Simulation summary

orthorhombic RbLi6B2O6F [Pnma] by r2SCAN (remark: without LO-TO splitting) => maximum zone-center phonon frequency (no LO-TO splitting) 1387 cm⁻¹